First-principles data

* polar orthorhombic (Pca21) ZrO₂, (001)-oriented film, ε = -2% (biaxial), monodomain, x1 along the long cell axis, x3 along P referenced to fluorite: LDA (remark: not checked against measurements) elastic constant C44 90 GPa, elastic constant C55 104 GPa, elastic constant C66 149 GPa